Simulation summary

| Crystal | Case | Functional | Remark | Electron affinity χ [eV] |
|---|---|---|---|---|
| Bi2S3 | isolated sheet, same cell size and shape as Bi2Se3 | HSE06@PBE | - | 5.55 |
| GeSSe | isolated sheet, biaxially strained in plane by +1.5% | HSE06 | doubtful | 5.82 |
| VSe2 | isolated sheet | HSEsol | - | 5.24 |
| SnGeS4 | isolated sheet | LDA | - | 6.06 |
| Sb2Te3 | isolated sheet, biaxially strained in plane by -3% | LDA | - | 3.91 |
| BiSbSTe2 | isolated sheet, biaxially strained in plane by -1% | HSE06 | - | 4.17 |
| TlGaS2 | sheet | PBE | doubtful | 4.34 |
| InSe | isolated sheet | PBE | - | 4.50 |
| SnSSe | isolated sheet | HSE06@PBE | doubtful | 5.01 |
| Bi2Te3 | isolated sheet, biaxially strained in plane by +1% | PBE+D3 | - | 4.61 |
| GePH6F | sheet | PBE0@PBE | doubtful | 2.01 |
| AuCl | isolated sheet, biaxially strained in plane by -0.5% | PBE+D3 | - | 3.57 |